## 4H-SiC, fluorine–nitrogen defect pair (F_i–N_C), in its lowest form at each charge
r2SCAN meta-GGA results
remark: the pair may not be bound; not checked against measurements
lowest principal elastic dipole moment at charge +2 and E_F = E_v (positive sign: defect expands the lattice): 5.9 eV
intermediate principal double-force moment of the defect (elastic dipole, positive = expansive), charge +2, Fermi level at the top of the valence band: 6.6 eV
most positive principal value of the elastic dipole tensor for charge state +2, Fermi level pinned at the VBM (positive for an expansive defect): 18.9 eV

## o-HfO2 (Pca2_1), interstitial palladium, in the lowest form on its migration path
HSE06 hybrid DFT results
remark: a rival form or path lies close; not checked against measurements
lowest principal elastic dipole moment at charge +2 and E_F = E_v (positive sign: defect expands the lattice): 18.7 eV
intermediate principal double-force moment of the defect (elastic dipole, positive = expansive), charge +2, Fermi level at the top of the valence band: 20.8 eV
most positive principal value of the elastic dipole tensor for charge state +2, Fermi level pinned at the VBM (positive for an expansive defect): 37.1 eV